* orthorhombic Cs2HgS2 (Pbam, no. 55), ε_biax = +2.4% in the (010) plane: DFT-PBEsol maximum distance from Cs to its first-shell neighbors 4.632 Å, lattice strain perpendicular to the (010) planes -2.061 %
* orthorhombic cesium peroxide (Immm, no. 71), at a pressure of 2 GPa: DFT-PBE maximum distance from Cs to its first-shell neighbors 3.076 Å, relative volume change -7.693 %
* orthorhombic CsSnBr2I (Amm2, no. 38), -1% strain applied along the [001] axis: DFT-PBEsol maximum distance from Cs to its first-shell neighbors 4.229 Å, mean ε_trans 0.331 %
* CsCu2Br3 (Cmcm): DFT-r2SCAN maximum distance from Cs to its first-shell neighbors 3.842 Å
* orthorhombic Cs4HFBr2 (Cmmm, no. 65): DFT-PBE maximum distance from Cs to its first-shell neighbors 3.053 Å
* monoclinic CDA (P2_1/m, no. 11), +0.5% strain applied along the [100] axis: DFT-PBE maximum distance from Cs to its first-shell neighbors 3.760 Å, mean ε_trans -0.096 %
* triclinic CsSb2Se4 (P-1, no. 2), ε_biax = +1% in the (001) plane: DFT-PBEsol maximum distance from Cs to its first-shell neighbors 4.238 Å, lattice strain perpendicular to the (001) planes -0.917 %